Calculated properties

Within RPBE//r2SCAN+rVV10, the reaction SiMe2(NMe2)2 → C6H17N2Si* + H* (by C-H scission; SiMe2(NMe2)2 = bis(dimethylamino)dimethylsilane) on clean (111) facet of Cu (0.88 nm² cell) (remark: r2SCAN+rVV10 missed its lab check on barriers) is found to have an ETS − EIS, with the adsorbed state as initial state (IS) of 0.20 eV and a ΔETS (vs. separated reactants) of 1.42 eV.

The etch step (*O)2Si(OH)2 + HF(g) → (*O)SiF(OH)2 + *OH (HF breaking the Si-O back bond, with a neighbouring group of the surface as the proton's relay) on SiO2(0001) (α-quartz) with a surface hydroxyl density of 9.7 nm⁻² in the form of geminal silanols (1.44 nm² cell) was studied in HSE06-D3(BJ)//r2SCAN+rVV10 (remark: r2SCAN+rVV10 missed its lab check on barriers; a higher saddle may lie on the way), where its forward activation barrier starting from the adsorbed reactant equals 1.95 eV, its apparent activation barrier relative to the separated reactants equals 1.39 eV and its energy barrier for the back reaction equals 0.81 eV.

Within RPBE//r2SCAN+rVV10, the reaction O-H* + SiMe3(NMe2) → O-SiMe3* + HNMe2 (first ligand exchange) on OH-covered bixbyite Y2O3(111), bridging OH site density 3.1 per nm² (1.94 nm² cell) (remark: r2SCAN+rVV10 missed its lab check on barriers) is found to have a surface reaction barrier from the adsorbed reactant, E_act of 1.66 eV, a relative energy of the transition state (zero = separated reactants) of 1.88 eV, an activation energy of the reverse reaction starting from the adsorbed products of 2.50 eV and an overall activation energy, largest rise from any state to a later one, with desorption included of 1.88 eV.

The reaction SiCl4(g) + H* → SiCl3* + HCl(g) (exchange with a surface group; the two bonds swap partners) at a surface Ge atom on H-passivated Ge(111) (1.25 nm² cell) was studied in HSE06-D3(BJ)//r2SCAN+rVV10 with a CCSD(T) cluster correction (remark: not checked against measurements), where its surface reaction barrier from the adsorbed reactant, E_act equals 2.57 eV, its relative energy of the transition state (zero = separated reactants) equals 2.22 eV, its activation energy of the reverse reaction starting from the adsorbed products equals 2.25 eV and its overall activation energy, largest rise from any state to a later one, with desorption included equals 2.57 eV.

The reaction [C2H3O2]* + MoOF4 → F* + [C2H3O2]MoOF3* at a full inhibitor layer of acetic acid (bound by AcOH → C2H3O2* + ½ H2; 5.6 per nm²) on clean TiN (100) facet (1.78 nm² cell) was studied in optB88-vdW//r2SCAN+rVV10 (remark: not checked against measurements; its electronic state is in doubt; the adsorbed precursor is ionized, so this holds only at about one per cell), where its ETS − EIS, with the adsorbed state as initial state (IS) equals 0.66 eV.

Within rev-vdW-DF2//r2SCAN+rVV10, the reaction MoOCl3* + H2 → MoHOCl2* + HCl on AlN(0001), with NH2 on three in four of the top Al atoms and NH3 on the rest, carrying the product of N-H* + MoOCl4 → N-MoOCl3* + HCl (1.00 nm² cell) (remark: not checked against measurements; the polar slab has an unscreened field; the precursor's own reaction is doubtful; the reference surface relaxed to a lower form) is found to have an ETS − EIS, with the adsorbed state as initial state (IS) of 0.89 eV, a ΔETS (vs. separated reactants) of 0.82 eV, a reaction energy with the products still adsorbed, referenced to the separated reactants of 0.82 eV, a ΔE, separated reactants → separated products of 1.35 eV and a desorption energy E_des of the gas-phase product of 0.53 eV.

Within PBE0-D3(BJ) on r2SCAN+rVV10 geometries, the reaction P-O + NH3 → P-NH2 + H-O of one molecule with one P-O bond in phosphorus-doped oxide (PSG) with 1 P per 8 Si (Si32P4O74 cell) (at one 1.56 Å bond picked as typical, with the attacked P bonded to 4 O, and the leaving O to 1 P and 1 Si at an angle of 143° to the bond) (remark: barely checked against measurements; the glass is a bond-switching model; other bonds change too; probably about 0.2 eV too low, to judge by coupled cluster on molecules; the highest of 2 saddles; the H passes by way of another atom; includes the molecule's move from another atom, where it may react more easily; a higher saddle may lie on the way) is found to have an activation energy Ea from the lowest-energy pre-reaction state at the bond of 2.12 eV.

The reaction O-TiCl3* + H2O → O-TiCl2(OH)* + HCl (co-reactant's ligand exchange; following O-H* + TiCl4 → O-TiCl3* + HCl; the grafted Ti is bonded to one O and one OH of the surface) on amorphous InGaZnO4 with a surface OH concentration of 6.9 per nm² (1.16 nm² cell) was studied in rev-vdW-DF2//r2SCAN+rVV10 (remark: r2SCAN+rVV10 missed its lab check on barriers; one patch of a glass that a learned potential made), where its surface reaction barrier from the adsorbed reactant, E_act equals 0.56 eV, its relative energy of the transition state (zero = separated reactants) equals -0.14 eV, its activation energy of the reverse reaction starting from the adsorbed products equals 0.17 eV and its overall activation energy, largest rise from any state to a later one, with desorption included equals 0.74 eV.

Within HSE06-D3(BJ)//r2SCAN+rVV10, the reaction O-H* + HfCl4 → O-HfCl3* + HCl (first ligand exchange) on amorphous HfO2 with a surface OH concentration of 6.7 per nm² (1.19 nm² cell) (remark: r2SCAN+rVV10 missed its lab check on barriers; one patch of a glass that a learned potential made) is found to have a surface reaction barrier from the adsorbed reactant, E_act of 1.15 eV, a relative energy of the transition state (zero = separated reactants) of -1.88 eV, an activation energy of the reverse reaction starting from the adsorbed products of 0.14 eV and an overall activation energy, largest rise from any state to a later one, with desorption included of 1.35 eV.

The reaction Si-CH3 + NH3 → Si-NH2 + CH4 of one molecule with one Si-CH3 bond in organosilicate glass (SiCOH) with one methyl group to each Si (modelled as Si22C22O33H66) (at one 1.84 Å bond picked as typical, with the attacked Si bonded to 3 O and 1 C, and the leaving C to 3 H and 1 Si at angles of 109°, 111° and 113° to the bond) was studied in r2SCAN+rVV10 (remark: barely checked against measurements; the glass is a bond-switching model; other bonds change too; probably about 0.2 eV too low, to judge by coupled cluster on molecules; includes the molecule's move from another atom, where it may react more easily), where its activation energy Ea from the lowest-energy pre-reaction state at the bond equals 1.89 eV.

The reaction H* + H* → H2(g) (recombinative desorption) at neighbouring atoms of two dimers in one row (Ge-H and Ge-H) on otherwise clean Si(001)-2×1, with its top three layers of Ge (2.36 nm² cell) was studied in rev-vdW-DF2//r2SCAN+rVV10 (remark: r2SCAN+rVV10 missed its lab check on barriers; a state with two lone dangling bonds may have a lower, spin-polarized form), where its activation barrier equals 1.16 eV and its activation energy of the reverse reaction starting from the adsorbed products equals 0.42 eV.

The etch step (*Si)3Si• + IF5(g) → (*Si)3SiF + IF4(g) (the dangling bond taking F from IF5) on Si(111) with every top Si atom bearing a single F (1.15 nm² cell) was studied in rev-vdW-DF2//r2SCAN+rVV10 (remark: r2SCAN+rVV10 missed its lab check on barriers; semilocal DFT tends to lower or remove radicals' barriers), where its forward activation barrier starting from the adsorbed reactant equals -0.02 eV, its apparent activation barrier relative to the separated reactants equals -0.34 eV, its Ea,rev (from the adsorbed products) equals 1.37 eV and its overall energy barrier, desorption included (largest energy rise from any state to any later state) equals 0.00 eV.

The etch step (*N)3Si(NH2) + HF(g) + NH3(g) → (*N)3SiF + NH3(g) + NH3(g) (HF replacing NH2, with NH3 as the proton's relay) on β-Si3N4(10-10) with 4.5 NH2 and 4.5 NH per nm² (1.32 nm² cell) was studied in r2SCAN+rVV10 (remark: this method missed its lab check on barriers), where its activation barrier (from an intermediate) equals 0.80 eV, its transition state energy ETS referenced to the free reactants equals -0.66 eV, its reverse barrier height measured from the adsorbed product state equals 1.09 eV and its overall activation energy (maximum energy rise from any state to any later state, desorption included) equals 0.80 eV.

The reaction MoO2Cl2 → MoO2Cl* + Cl* at a full inhibitor layer of butylphosphonic acid (bound by BuPO3H2 → PC4H10O3* + ½ H2; 5.7 per nm²) on clean (0001) facet of Ru (1.57 nm² cell) was studied in r2SCAN+rVV10 (remark: not checked against measurements; an inhibitor lifts off the surface, over an unknown barrier; includes a rearrangement of the surface; the adsorbed precursor is ionized, so this holds only at about one per cell; the inhibitors move aside, over an unknown barrier; the reference layer relaxed to a lower form; the top may be a constrained point on the way into the layer), where its ETS − EIS, with the adsorbed state as initial state (IS) equals 0.44 eV.

Within r2SCAN+rVV10, the reaction C3H8(g) → CH(CH3)2* + H* (dissociative adsorption) at two neighbouring top atoms (bare C and bare C) on otherwise H-covered (000-1) surface of 4H-SiC (0.98 nm² cell) (remark: this method missed its lab check on barriers; a lower path may exist; a spin crossing wasn't calculated) is found to have a surface reaction barrier from the adsorbed reactant, E_act of 0.44 eV, a relative energy of the transition state (zero = separated reactants) of 0.13 eV, an activation energy for the back reaction of 3.04 eV and an energetic span of the reaction path (largest rise from any state to a later one) of 0.44 eV.

The reaction O-InMe2* + H2O → O-InMe(OH)* + CH4 (co-reactant's ligand exchange; following O-H* + InMe3 → O-InMe2* + CH4; the grafted In is bonded to one O and one OH of the surface) on rutile SnO2(110), hydroxylated with 4.7 terminal OH/nm² and 4.7 bridging OH/nm² (1.29 nm² cell) was studied in rev-vdW-DF2//r2SCAN+rVV10 (remark: r2SCAN+rVV10 missed its lab check on barriers; a lower path may exist; sensitive to the slab's thickness), where its surface reaction barrier from the adsorbed reactant, E_act equals 1.16 eV, its relative energy of the transition state (zero = separated reactants) equals 0.45 eV and its activation energy of the reverse reaction starting from the adsorbed products equals 1.51 eV.

Within HSE06-D3(BJ)//r2SCAN+rVV10, the etch step *TiF + HF(g) → *TiF-F + H (on 1 OH) (HF splitting its H-F bond; once the site has reacted with 1 HF) on bare anatase TiO2(001) (1.28 nm² cell) (remark: not checked against measurements; a barrierless path may exist; a lower path may exist) is found to have a forward activation barrier starting from the adsorbed reactant of 0.96 eV, an apparent activation barrier relative to the separated reactants of 0.32 eV and an energy barrier for the back reaction of 1.02 eV.

The reaction Ge2H6(g) → GeH3* + GeH3* (dissociative adsorption) at the two atoms of one dimer (bare Ge and bare Ge) on H-terminated Si0.75Ge0.25(001)-(2×1) apart from the reaction site, pseudomorphically strained to Si (−1.0%) (2.36 nm² cell) was studied in r2SCAN+rVV10 (remark: this method missed its lab check on barriers; one random arrangement of the alloy), where its surface reaction barrier from the adsorbed reactant, E_act equals 0.88 eV, its relative energy of the transition state (zero = separated reactants) equals 0.36 eV and its energetic span of the reaction path (largest rise from any state to a later one) equals 0.88 eV.

Within ωB97M-V//r2SCAN+rVV10, the reaction O-H* + RuCp2 → O-Ru(C5H5)* + CpH (first ligand exchange) on hydroxylated (0001) surface of α-Al2O3 with a bridging OH density of 15.3 nm⁻² (1.37 nm² cell) (remark: r2SCAN+rVV10 missed its lab check on barriers; a lower path may exist) is found to have a surface reaction barrier from the adsorbed reactant, E_act of 3.78 eV, a relative energy of the transition state (zero = separated reactants) of 2.90 eV and an activation energy of the reverse reaction starting from the adsorbed products of 0.20 eV.

The reaction CH3* + H* → CH4(g) (recombinative desorption) at two neighbouring top atoms (N-CH3 and N-H) on otherwise H-terminated GaN(000-1) (H on three top atoms in four, 1.05 nm² cell) was studied in r2SCAN+rVV10 (remark: this method missed its lab check on barriers; a higher saddle may lie on the way; a spin crossing wasn't calculated; the saddle covers only part of the step), where its activation barrier equals 3.91 eV.

Within r2SCAN on r2SCAN+rVV10 geometries, the reaction Nb-O + H2O → Nb-OH + H-O of one molecule with one Nb-O bond in amorphous Nb2O5 (at one 2 Å bond picked as typical, with the attacked Nb bonded to 6 O, and the leaving O to 2 Nb at an angle of 163° to the bond) (remark: barely checked against measurements; a learned potential made the glass; other bonds change too; probably about 0.2 eV too low, to judge by coupled cluster on molecules; the search is unsure in glasses with a metal; includes the molecule's move from another atom, where it may react more easily; the attacked bond doesn't fully break) is found to have an activation energy Ea from the lowest-energy pre-reaction state at the bond of 1.34 eV.

Within r2SCAN on r2SCAN+rVV10 geometries, the reaction Si-O + HF → Si-F + H-O of one molecule with one Si-O bond in porous OSG low-k dielectric (SiCOH) with Si:CH3 = 3:2 (represented by Si27C18O45H54) (at the bond with the lowest transition state found) (remark: barely checked against measurements; the glass is a bond-switching model; probably about 0.2 eV too low, to judge by coupled cluster on molecules) is found to have an activation energy Ea from the lowest-energy pre-reaction state at the bond of 1.12 eV.

Within ωB97M-V//r2SCAN+rVV10, the reaction O-H* + RuCp2 → O-Ru(C5H5)* + CpH (RuCp2 = bis(cyclopentadienyl)ruthenium) on hydroxylated (-111) surface of monoclinic ZrO2, with 4.5 bridging OH groups per nm² (1.33 nm² cell) (remark: r2SCAN+rVV10 missed its lab check on barriers) is found to have an ETS − EIS, with the adsorbed state as initial state (IS) of 2.37 eV and a ΔETS (vs. separated reactants) of 1.42 eV.

Within rev-vdW-DF2//r2SCAN+rVV10, the reaction AlMe2* → AlMe* + Me* (further dissociation; following AlMe3 → AlMe2* + Me*; the grafted Al is bonded to three Mo of the surface) on unpassivated Mo(110) surface (1.12 nm² cell) (remark: not checked against measurements) is found to have an activation barrier of 0.03 eV and an activation energy for the back reaction of 0.30 eV.